Within LAK on r2SCAN geometries, an H atom (neighbours Zn at 1.68 Å (which has 3 O), Zn at 1.68 Å (3 O); nearest O at 2.87 and 2.94 Å) at an O vacancy holding one H (charge 0; as H on metal; the missing O was bonded to 1 In and 2 Zn; nearest metals Zn at 1.6 Å, Zn at 2.0 Å, In at 2.1 Å, Zn at 3.8 Å and In at 4.0 Å) in amorphous InGaZnO4 of low density (5.24 g/cm³) (remark: a learned potential made the glass; it may ionize in a larger cell; this form is never the stable one in HSE06) is found to have a l = 0 component of the spin population in the atom's PAW augmentation sphere of 0.026 electrons.